DFT results

| crystal | case | functional | remark | q(EF = E_VBM), GaAs [e] | most stable defect charge when the Fermi energy is at the bottom of the GaAs conduction band [e] |
|---|---|---|---|---|---|
| an O vacancy near the interface of HfO2 on Ga-terminated GaAs(001) | 4.4 Å into the amorphous HfO2 from interface 2, the lower cation-terminated (001) face of GaAs against HfO2, at a site bonded to 3 Hf | TASK | one site in one model; shallow levels aren't counted; a lower structure may be missing | 2 | 1 |